First-principles data

Crystal & Theory & Remark & Electron Schottky barrier [eV] & Hole Schottky barrier [eV] \\
\hline
PdSi on SiGe(001) & r2SCAN with HSE06 band edges & - & 0.778 & 0.256 \\
TiC/InP (100) metal-semiconductor junction & r2SCAN with HSE06 band edges & this method failed a lab check: a barrier's change between two contacts on one III–V crystal; this method failed a lab check: a barrier's change between two nitrides or other such compounds on Si or Ge & 0.134 & 1.20 \\